According to r2SCANh, FrCrS2 (space group R-3m) (spins parallel) has a magnetic moment per atom of 0.8 μ_B/atom.

At the r2SCAN+rVV10 level, C5H6N2O5 (space group P-1) (under biaxial strain of -1.2% in the (001) plane) shows a calculated band gap of 2.7 eV.